Simulation summary

gaseous Hf(NMe2)3(O2CH), name: tris(dimethylamido)(formato)hafnium | ωB97X-D3(BJ) | q_Hirshfeld(Hf) 0.70 e | minimum Hirshfeld charge of any NMe2 ligand -0.17 e | highest Hirshfeld charge on an NMe2 ligand -0.12 e | total Hirshfeld charge on the formato ligand -0.26 e